DFT results

We ran HSE06 on PrCu3Fe4O12 (space group Im-3) (remark: 4f levels left out) and found that its computed electronic band gap is 2.12 eV.
We ran r2SCAN+rVV10 on monoclinic C₂H₄Cl₂HgN₄ (space group P2₁/c, monoclinic) and found that its minimum N–H interatomic distance is 1.04 Å, its minimum C–H interatomic distance is 1.09 Å, its shortest N–N bond length is 1.29 Å, its minimum C–N interatomic distance is 1.33 Å and its minimum Hg–Cl interatomic distance is 2.36 Å.
We ran r²SCAN on tetragonal Ga1 Pd3 (space group I4/mcm, tetragonal) and found that its orbital-resolved DOS at EF for Pd 4d (eV⁻¹ per Pd atom) is 0.43, its orbital-resolved DOS at EF for Ga 4s (eV⁻¹ per Ga atom) is 0.14 and its orbital-resolved DOS at EF for Ga 4p (eV⁻¹ per Ga atom) is 0.25.
We ran r²SCAN on cubic Cr1 Pd3 Se4 (space group P4̄3m, cubic) and found that its average Bader volume of Pd is 21.7 Å³, its average Bader volume of Cr is 10.7 Å³ and its average Bader volume of Se is 29.6 Å³.
We ran r2SCAN+rVV10 on orthorhombic Cu1 Na1 Se3 Th1 (space group Cmcm, orthorhombic) and found that its conduction-band density-of-states effective mass is 1.2 m₀, its electron effective density of states (Nc) at room temperature is 3.1e+19 per cm³, its splitting between the lowest and second-lowest conduction bands is 0.05 eV, its valence-band hole effective mass is 1.5 m₀, its m*_DOS,h is 4.2 m₀ and its valence-band effective DOS at room temperature is 2.2e+20 per cm³.
We ran r²SCAN on triclinic Ag1 Bi6 O20 P4 (space group P1̄, triclinic) and found that its elastic stiffness constant C24 is 0.0 GPa, its elastic stiffness constant C25 is 1.2 GPa, its elastic stiffness constant C26 is 0.6 GPa, its elastic stiffness constant C34 is 4.5 GPa, its elastic stiffness constant C35 is -1.0 GPa and its elastic stiffness constant C36 is 7.8 GPa.
We ran r2SCAN+rVV10 on C15H18O4S (space group P-1) and found that its mean net atomic charge of C from Bader analysis is 0.10 e, its mean net atomic charge of H from Bader analysis is 0.05 e, its mean net atomic charge of O from Bader analysis is -1.25 e and its mean net atomic charge of S from Bader analysis is 2.59 e.
We ran r2SCAN with spin–orbit coupling on tetragonal Ir3 Mn1 Zr4 (space group I4/mmm, tetragonal) and found that its magnetocrystalline anisotropy constant is 1.67 MJ/m³, its magnetocrystalline energy is 1.5 meV per magnetic atom, its anisotropy field Ba is 16 T, its hardness parameter κ is 5.69, its upper bound on (BH)_max is 13 kJ/m³ and its spin magnetization is 0.25 T.
When La5Co19 (space group R-3m) is calculated with r²SCAN, the average Bader volume of La is 19.8 Å³ and the average Bader volume of Co is 14.0 Å³.
When hexagonal Al1 Bi2 La1 (space group P6/mmm, hexagonal) is calculated with r2SCAN+rVV10, the bismuth 6s band centre (filled states only, Fermi level at zero) is -10.67 eV, the Bi 6p orbital occupancy per atom is 3.3 and the bismuth 6p band centre (filled states only, Fermi level at zero) is -2.20 eV.
We ran r²SCAN on B2 HfCo (space group Pm-3m) and found that its average Bader volume of Hf is 14.1 Å³ and its average Bader volume of Co is 17.7 Å³.
When tetragonal Ag1 In1 La6 (space group I4/mmm, tetragonal) is calculated with r²SCAN, the ε2 at 3 eV excluding the intraband (Drude) term is 8.5 and the ε2 at 5 eV excluding the intraband (Drude) term is 3.8.
When tetragonal F2 La1 Nd1 S2 (space group P4mm, tetragonal) is calculated with r²SCAN, the conduction-band effective mass is 0.44 m₀.
When rhombohedral Ag1 Au1 Bi6 (space group R3̄, rhombohedral) is calculated with r2SCAN+rVV10, the mean net atomic charge of Ag from Bader analysis is -0.26 e, the mean net atomic charge of Au from Bader analysis is -0.70 e and the mean net atomic charge of Bi from Bader analysis is 0.16 e.
We ran HSE06 on rhombohedral Ge1 Ho2 I2 (space group R3̄m, rhombohedral) (remark: 4f levels left out) and found that its computed electronic band gap is 0.50 eV.
When rhombohedral Ca1 N2 Ti1 (space group R3̄m, rhombohedral) is calculated with r2SCAN with spin–orbit coupling, the r2SCAN gap with SOC is 0.25 eV.
We ran r²SCAN on monoclinic C5 Hf5 Ti1 (space group C2/m, monoclinic) and found that its ε2 at 3 eV excluding the intraband (Drude) term is 11 and its ε2 at 5 eV excluding the intraband (Drude) term is 8.0.
When monoclinic ordered Rb₀.₅Na₀.₅AsO₃ (space group C2/c, monoclinic) is calculated with r2SCAN shifted to the HSE06 gap, the n(589 nm) at 5° from c is 1.62, the refractive index at 589 nm for light polarized along b is 1.65 and the index of refraction at 589 nm approximately perpendicular to the bc-plane is 1.68.
We ran HSE06 on monoclinic Bi2 La1 S6 Sr1 (space group P2₁/c, monoclinic) and found that its computed electronic band gap is 1.34 eV.
We ran r2SCAN+rVV10 on tetragonal Br5 Cd1 Cs1 Rb2 (space group I4/mcm, tetragonal) and found that its Cs 5p orbital occupancy per atom is 6.0, its mean energy of the filled cesium 5p states measured from the valence band edge is -6.86 eV, its Rb 4p orbital occupancy per atom is 6.0, its mean energy of the filled rubidium 4p states measured from the valence band edge is -9.50 eV, its Cd 4d orbital occupancy per atom is 10 and its mean energy of the filled cadmium 4d states measured from the valence band edge is -7.62 eV.
We ran r²SCAN on Ba3Mg2Zn4 (space group C2/m) and found that its lightness in the CIE L*a*b* color space is 83, its colour parameter a* is 1, its CIE b* is 7 and its CIELAB chroma is 7.
When Ca2Ag2Au15 (space group R-3m) is calculated with r²SCAN, the reflectivity for light of wavelength 450 nm is 45 %, the reflectivity for light of wavelength 550 nm is 60 %, the reflectivity for light of wavelength 633 nm is 78 % and the reflectivity for light of wavelength 650 nm is 80 %.
We ran r²SCAN on Ir4Sn3Si (space group Pm) and found that its density of electronic states at εF is 0.37 per eV per atom.
When orthorhombic O6 Pu1 Rb1 Sb1 (space group Imma, orthorhombic) is calculated with r²SCAN, the electric field gradient Vzz at Rb is -0.60 ×10²¹ V/m², the Rb quadrupolar asymmetry parameter ηQ is 0.94, the Rb quadrupolar coupling constant CQ (absolute value) is 1.92 MHz, the highest nuclear quadrupole resonance frequency of rubidium is 1.10 MHz, the electric field gradient Vzz at Sb is -5.19 ×10²¹ V/m² and the Sb quadrupolar asymmetry parameter ηQ is 0.19.